Relaxed structures from a DFT study of Y on Al's site next to Zr on Al's site in AlN (P63mc)

They can include metastable forms, forms that only their symmetry keeps from distorting, and reference structures, such as a clean host or a free molecule. Many lattices were held, and may come from another functional. Learned potentials proposed many of the starting structures, and made any amorphous part.

A supercell with the defect (78 Al, 80 N, 1 Y and 1 Zr atoms, charge +1), relaxed in r2SCAN:
160
Lattice="-12.4285 0 0 6.2142 -5.3817 9.9579 -1.5536 13.4542 0" pbc="T T T"
Al -3.117 1.811 0.007
Al -9.279 1.878 0.013
Al -10.873 4.499 0.004
Al -7.747 4.507 0.008
Al -4.671 4.481 0.006
Al -1.566 4.505 0.006
Al -3.13 7.148 0.011
Al -9.307 7.157 0.013
Al -6.211 7.18 0.019
Al -7.755 9.857 0.003
Al -9.239 12.549 0.007
Al -6.22 12.555 0.005
N -10.647 -0.761 1.83
N -1.783 -0.763 1.805
N -1.558 9.588 1.802
N -7.725 -0.895 1.893
N -4.707 -0.888 1.897
N -9.287 1.843 1.9
N -6.219 1.8 1.895
N -3.14 1.84 1.898
N -0.001 1.788 1.892
N -10.869 4.471 1.903
N -7.757 4.507 1.913
N -4.679 4.485 1.91
N -1.554 4.476 1.9
N -3.137 7.112 1.911
N 0.026 7.117 1.893
N -9.317 7.169 1.915
N -6.215 7.184 1.923
N -10.882 9.865 1.894
N -7.766 9.862 1.911
N -4.654 9.871 1.909
Al -7.757 0.903 2.487
Al -4.671 0.907 2.485
Al -10.829 0.981 2.502
Al -1.608 0.954 2.487
Al -9.303 3.617 2.499
Al -6.22 3.585 2.492
Al -3.12 3.61 2.49
Al -0.001 3.593 2.492
Al -10.861 6.254 2.495
Al -7.76 6.289 2.512
Al -4.686 6.259 2.512
Al -1.551 6.262 2.485
Al -3.132 8.887 2.484
Al 0.018 8.888 2.482
Al -9.318 8.961 2.494
Al -6.213 8.969 2.507
Y -1.58 11.639 2.471
Al -10.79 11.659 2.502
Al -7.764 11.656 2.501
Al -4.734 11.682 2.487
N -9.324 -1.791 4.39
N -6.216 -1.788 4.392
N -3.102 -1.781 4.386
N -7.771 0.894 4.384
N -4.66 0.898 4.386
N -1.553 0.896 4.386
N 1.553 0.896 4.39
N -9.32 3.591 4.395
N -6.219 3.581 4.392
N -3.104 3.589 4.386
N 0 3.582 4.386
N -7.762 6.286 4.427
N -4.672 6.28 4.428
N -1.549 6.274 4.382
N 1.556 6.274 4.392
N -9.33 8.972 4.39
N -6.211 8.969 4.424
N -3.097 8.972 4.383
N -0.006 8.969 4.383
N -0.001 -1.795 4.646
Al -7.767 -0.891 4.987
Al -4.663 -0.891 4.983
Al -9.317 1.794 4.981
Al -6.216 1.786 4.976
Al -3.109 1.796 4.979
Al -0.003 1.793 4.986
Al -7.768 4.477 4.981
Al -4.66 4.465 4.967
Al -1.552 4.481 4.977
Al 1.55 4.479 4.976
Al -9.332 7.179 4.978
Al -6.216 7.178 5.02
Al -3.094 7.175 4.965
Al 0 7.17 4.973
Al -7.78 9.878 4.967
Al -4.642 9.881 4.967
Al 1.543 9.869 4.981
Al -1.576 -0.874 5.056
Al 1.576 -0.88 5.054
Al -1.55 9.836 5.057
N -6.233 -3.564 6.855
N -3.08 -3.564 6.861
N 0.002 -3.614 6.935
N 3.096 -3.58 6.877
N -7.774 -0.892 6.879
N -4.661 -0.897 6.879
N -1.568 -0.875 6.93
N 1.574 -0.883 6.929
N -6.215 1.78 6.873
N -3.103 1.788 6.876
N 0.001 1.792 6.882
N 3.103 1.784 6.871
N -7.773 4.466 6.884
N -4.652 4.454 6.856
N -1.551 4.481 6.876
N 1.547 4.479 6.868
N -9.338 7.182 6.88
N -3.084 7.182 6.857
N -0.001 7.179 6.865
N -6.215 7.179 7.006
Al -6.205 3.568 7.447
Al -7.831 6.242 7.445
Al -4.588 6.232 7.393
Al 1.53 6.267 7.449
Al 3.099 8.988 7.448
Al -6.212 9.062 7.394
Al -6.222 -1.771 7.466
Al -3.106 -1.773 7.486
Al 0.001 -1.791 7.457
Al 3.112 -1.79 7.489
Al -7.774 0.899 7.47
Al -4.656 0.897 7.468
Al -1.551 0.911 7.494
Al 1.551 0.903 7.491
Al -3.093 3.571 7.467
Al -0.001 3.583 7.472
Al 3.084 3.566 7.453
Al -1.538 6.273 7.46
Al -3.109 8.963 7.48
Al 0.008 8.96 7.486
N 4.663 -4.456 9.34
N -4.655 -4.262 9.288
N 3.06 3.539 9.341
N -6.192 3.575 9.339
N -4.479 6.172 9.287
N 1.506 6.26 9.335
N -1.57 -4.496 9.38
N 1.559 -4.489 9.38
N -0.003 -1.798 9.37
N 3.106 -1.785 9.38
N -6.228 -1.745 9.364
N -3.09 -1.746 9.377
N -4.65 0.901 9.366
N -1.539 0.908 9.386
N 1.538 0.889 9.382
N 4.653 0.909 9.371
N -3.077 3.553 9.369
N 0.001 3.581 9.373
N 4.513 6.19 9.395
N -1.522 6.264 9.355
Zr -6.158 7.213 9.763
Al 4.626 4.351 9.912
Al 2.986 7.213 9.915
Al 0.004 -3.583 9.955
Al -6.253 -3.512 9.953
Al -6.207 1.775 9.954
Al -4.62 4.413 9.952
Al 1.545 4.478 9.953
